Calculated properties

oxidation of the Si–Ge bond in the SiGe cluster model Si(GeH3)(OH)F-GeH3 by H2O2 in aqueous solution, stepwise oxidation mechanism, 3 additional explicit waters, etchant concentration 1 mol/L / ωB97M-V/SMD//B3LYP-D4 (remark: this method missed its lab check; in ωB97M-V/SMD it lies below a neighboring minimum, so is no barrier from that side) / Gibbs energy of the first transition state relative to the separated reactants (Si-O forms and H transfer, 25 °C) 43.2 kJ/mol
Ge-Ge bond scission of the Ge model cluster Ge(GeH3)3-GeH3 by F⁻ in the presence of NH4⁺ in water, reactants plus 3 explicit H2O, preformed etchant complex conc. 1 M, direct non-adduct route / PBE0-D3(BJ)/SMD//B3LYP-D4 (remark: this method missed its lab check; no saddle was found, so a constrained structure stands in for it) / Gibbs energy of the first transition state relative to the separated reactants (Ge-F forms and Ge-Ge breaks, 25 °C) 157.9 kJ/mol
neutral aqueous hydrolysis of Si(OH)3–OSi(OH)3 (a cluster mimicking SiO2) at the Si–O bond, associative reaction in pure water with 6 more waters included explicitly / LC-ωPBE-D3(BJ)/SMD//B3LYP-D4 (remark: this method missed its lab check; in ωB97M-V/SMD it lies below a neighboring minimum, so is no barrier from that side) / Gibbs energy of the first transition state relative to the separated reactants (Si-O forms, 25 °C) 41.0 kJ/mol / Gibbs energy of the second transition state relative to the separated reactants (H transfer, 25 °C) 58.3 kJ/mol / Gibbs energy of the third transition state relative to the separated reactants (H transfer, 25 °C) 61.0 kJ/mol / Gibbs energy of the fourth transition state relative to the separated reactants (Si-O breaks, 25 °C) 62.8 kJ/mol
oxidative attack of H2O2 together with HF on the Si–Si bond of the silicon model cluster SiH(OH)2-SiH3 in water, stepwise oxidation by 1 molar preassociated etchant with 3 added explicit waters / LC-ωPBE-D3(BJ)/SMD//B3LYP-D4 (remark: this method missed its lab check; in ωB97M-V/SMD it lies below a neighboring minimum, so is no barrier from that side) / Gibbs energy of the first transition state relative to the separated reactants (Si-O forms and H transfer, 25 °C) 52.2 kJ/mol
the aqueous cleavage of the Si-H bond of SiH(SiH3)F-H (a cluster model of silicon) by HF2⁻, 3 further explicit waters, etchant at 1 mol/L, associative path / ωB97M-V/C-PCM//B3LYP-D4 (remark: this method missed its lab check; no saddle was found, so a constrained structure stands in for it) / Gibbs energy of the first transition state relative to the separated reactants (Si-F forms, 25 °C) 33.8 kJ/mol
In-O bond breaking by H3PO4(aq) in In2O3 modeled as an InCl2(H2O)-OIn(OH)2(H2O) cluster, pathway with the entering group first bound to the metal, at 1 M etchant with 3 more explicit waters / ωB97M-V/C-PCM//B3LYP-D4 (remark: this method missed its lab check; in ωB97M-V/SMD it lies below a neighboring minimum, so is no barrier from that side; includes the metal's uptake of water; the metal may hold too few waters; forms with a further bridge, which can be much lower, were left out) / Gibbs energy of the first transition state relative to the separated reactants (In-O forms and H transfer, 25 °C) -93.5 kJ/mol
reaction of water with Si(SiH3)3-F (a cluster model for silicon previously etched with a halogen) that breaks the Si-F bond in aqueous solution, associative reaction in pure water with 6 more waters included explicitly / LC-ωPBE-D3(BJ)/SMD//B3LYP-D4 (remark: this method missed its lab check; in ωB97M-V/SMD it lies below a neighboring minimum, so is no barrier from that side) / Gibbs energy of the first transition state relative to the separated reactants (Si-O forms and H transfer, 25 °C) 46.9 kJ/mol
Si–N bond cleavage in Si(CH3)(NH2)2-NHSiH3 (SiCN cluster model) by two HF molecules in aqueous solution, 3 extra explicit H2O, [preassociated etchant] = 1 M, associative mechanism / r2SCAN-D4/SMD//B3LYP-D4 (remark: this method missed its lab check; in ωB97M-V/SMD it lies below a neighboring minimum, so is no barrier from that side) / Gibbs energy of the first transition state relative to the separated reactants (Si-F forms, 25 °C) -1.6 kJ/mol / Gibbs energy of the second transition state relative to the separated reactants (2 H transfers, 25 °C) -49.7 kJ/mol
aqueous-phase reaction of OH⁻ with GeH2(GeH3)-GeH3 (Ge cluster model) that breaks the Ge-Ge bond, 2 extra explicit H2O, [etchant] = 1 M, direct route, no adduct / ωB97M-V/SMD//B3LYP-D4 (remark: this method missed its lab check; no saddle was found, so a constrained structure stands in for it) / Gibbs energy of the first transition state relative to the separated reactants (Ge-O forms, Ge-Ge breaks and H transfer, 25 °C) 75.7 kJ/mol
the aqueous cleavage of the Si-H bond of SiH(GeH3)(OH)-H (a cluster model of SiGe) by F⁻, 3 further explicit waters, etchant at 1 mol/L, associative path / DLPNO-CCSD(T)/CBS//B3LYP-D4 plus ωB97M-V/SMD solvation (remark: this method missed its lab check; no saddle was found, so a constrained structure stands in for it) / Gibbs energy of the first transition state relative to the separated reactants (Si-F forms, 25 °C) 51.9 kJ/mol / Gibbs energy of the second transition state relative to the separated reactants (Si-H breaks, 25 °C) 93.4 kJ/mol
the aqueous oxidation of the Si-Si bond of SiH2-SiH2 in the ring SiH2(SiH2)4 (a cluster model of amorphous silicon) by peracetic acid, 3 further explicit waters, etchant at 1 mol/L, multistep oxidation / ωB97M-V/SMD//B3LYP-D4 (remark: this method missed its lab check; in ωB97M-V/SMD it lies below a neighboring minimum, so is no barrier from that side) / Gibbs energy of the first transition state relative to the separated reactants (Si-O forms and 3 H transfers, 25 °C) 95.4 kJ/mol
neutral aqueous hydrolysis of Ge(OH)3–OGe(OH)3 (a cluster mimicking GeO2) at the Ge–O bond, associative reaction in pure water with 4 more waters included explicitly / LC-ωPBE-D3(BJ)/SMD//B3LYP-D4 (remark: this method missed its lab check; in ωB97M-V/SMD it lies below a neighboring minimum, so is no barrier from that side) / Gibbs energy of the first transition state relative to the separated reactants (Ge-O forms, 25 °C) 27.2 kJ/mol / Gibbs energy of the second transition state relative to the separated reactants (H transfer, 25 °C) 43.4 kJ/mol / Gibbs energy of the third transition state relative to the separated reactants (H transfer, 25 °C) 43.8 kJ/mol / Gibbs energy of the fourth transition state relative to the separated reactants (Ge-O breaks, 25 °C) 32.5 kJ/mol
cleavage of the Si–Si bond in the Si cluster model Si(SiH3)F2-SiH3 by aqueous OH⁻, associative attack at 1 molar etchant, with 2 more water molecules included explicitly / PBE0-D3(BJ)/SMD//B3LYP-D4 (remark: this method missed its lab check; no saddle was found, so a constrained structure stands in for it; in ωB97M-V/SMD it lies below a neighboring minimum, so is no barrier from that side) / Gibbs energy of the first transition state relative to the separated reactants (Si-O forms, 25 °C) 36.0 kJ/mol
the aqueous cleavage of the Si-N bond of Si(SiH3)2(NH2)-NHSiH3 (a cluster model of silicon-rich nitride) by water (helped by H3PO4), 3 further explicit waters, etchant at 1 mol/L, associative path / PBE0-D3(BJ)/SMD//B3LYP-D4 (remark: this method missed its lab check; no saddle was found, so a constrained structure stands in for it) / Gibbs energy of the first transition state relative to the separated reactants (Si-O forms, 25 °C) 16.5 kJ/mol / Gibbs energy of the sixth transition state relative to the separated reactants (Si-N breaks, 25 °C) -9.2 kJ/mol
Si–Si scission by aqueous NH4⁺/HF2⁻ in Si(SiH3)2F-SiH3 (Si cluster model), 3 extra explicit H2O, [preassociated etchant] = 1 M, associative mechanism / ωB97M-V/C-PCM//B3LYP-D4 (remark: this method missed its lab check; no saddle was found, so a constrained structure stands in for it) / Gibbs energy of the first transition state relative to the separated reactants (Si-F forms and H transfer, 25 °C) 57.0 kJ/mol
HF2⁻-mediated Si–N bond scission in the SiCN model cluster SiF3-NHCH3 in water, associative attack at 1 molar etchant, with 3 more water molecules included explicitly / ωB97M-V/SMD//B3LYP-D4 (remark: this method missed its lab check; no saddle was found, so a constrained structure stands in for it; in ωB97M-V/SMD it lies below a neighboring minimum, so is no barrier from that side) / Gibbs energy of the first transition state relative to the separated reactants (Si-F forms, 25 °C) 24.5 kJ/mol